Compound  Symmetry  Functional  Remark  Alloy formation enthalpy from the R3 parent compounds Li₂TaNbO₆ and Na₂TaNbO₆ [meV per atom]
NaLiTaNbO6  R3  WC  doubtful: it includes the strain energy of another functional's geometry  18.11